Within HSE, Cd$_{3}$SbI$_{3}$ in #221 is found to have a calculated band gap of 0.00 eV. FeAu$_{5}$Ag$_{2}$ in #139 was studied in WC, where its calculated band gap equals 0.00 eV.